Calculated properties

HgZn2Te3 (#9) / r²SCAN+rVV10 and r²SCAN (remark: signs depend on the cell's orientation) / e31 component of the piezoelectric stress tensor -0.02 C/m² / e32 component of the piezoelectric stress tensor 0.02 C/m² / e33 component of the piezoelectric stress tensor 0.03 C/m² / e35 component of the piezoelectric stress tensor 0.00 C/m²
Sr2IrNbO6 (C2/m) / r²SCAN with spin–orbit coupling (remark: The undoped crystal's own electrons and holes change the coefficient by 10 μV/K or more up to 10¹⁸ per cm³ at 900 K, and the second set's often at heavier doping and lower temperature too. Those values hang on the gap, and on giving electrons and holes the same relaxation time. r2SCAN usually makes a gap too narrow. HSE06 gives these bands a gap of 2.55 eV) / intrinsic S(900 K) along the σ_max axis -736 uV/K / Seebeck coefficient S of the undoped material at 900 K along the axis of second-highest conductivity -510 uV/K / intrinsic thermopower along the third most conductive direction at 900 K -494 uV/K
La2TeS2 (P-3m1) / r²SCAN+rVV10 / maximum phonon frequency 300 1/cm / highest longitudinal-optic mode frequency at the Brillouin zone centre 300 1/cm / first moment of the normalized phonon density of states 152 1/cm / TD derived from the average phonon frequency 291 K / largest phonon band gap 37 1/cm / zero-point energy 28.2 meV atom⁻¹
Ag2ScGaS4 (#82), temperature: 300 K / DFT-r2SCAN / heat-carrier mean free path (median) 7.7 nm / median heat-carrier speed 1.4 km s⁻¹ / thermal-conductivity-weighted median phonon lifetime 5.3 ps